Simulation summary

When Ge1 O8 Si2 Ti1 [Immm, no. 71] (biaxial ε∥ = -1%, (100) plane) is calculated with r2SCAN, the hole mass (harmonic mean over directions) is 1.405 m_e, the energy relative to the unstrained cell is 2.949 meV/atom and the mean in-plane stress, positive in tension is -4.938 GPa. We ran r2SCAN on ZrGeO4 [R-3m] (+2.4% shear strain between [1-100] and [0001]) (remark: doubtful) and found that its hole mass (harmonic mean over directions) is 2.524 m_e. When Al3 B1 N4 [Cmc2₁, no. 36] is calculated with PBE, the hole mass (harmonic mean over directions) is 0.682 m_e. When hexagonal diamond Si [P6₃/mmc, no. 194] (biaxial ε∥ = +1.5%, (0001) plane) is calculated with optB86b-vdW, the hole mass (harmonic mean over directions) is 0.260 m_e, the energy relative to the unstrained cell is 6.175 meV/atom and the mean in-plane stress, positive in tension is 3.187 GPa. In the lab, unstrained Si (Fd-3m) shows a hole mass of 0.5 m_e (density-of-states). We ran PBE+SOC on a 2D form of Ge1 S2 and found that its hole mass (harmonic mean over directions) is 0.688 m_e. When Cd1 Cu2 Se4 Si1 [I4̄, no. 82] (+1.5% uniaxial deformation along [001]) is calculated with PBEsol, the hole mass (harmonic mean over directions) is 0.154 m_e, the energy relative to the unstrained cell is 0.639 meV/atom and the uniaxial stress, positive in tension is 0.654 GPa. When O8 Si3 Ti1 [P3, no. 143] (at 1.5 GPa) is calculated with WC, the hole mass (harmonic mean over directions) is 1.880 m_e. When In1 Na1 O2 [R3̄m, no. 166] (-2% uniaxial deformation along [112̄0]) is calculated with LAK (remark: doubtful), the hole mass (harmonic mean over directions) is 1.497 m_e.